First-principles data

PBE0-D3(BJ) gives gaseous SnBr (remark: spin-orbit coupling is treated only roughly) a coordination bond length Sn-Br, central atom to ligand of 2.514 Å, an intrinsic atomic orbital charge on the central Sn of 0.32 e and a net Bader charge on the Sn center of 0.56 e.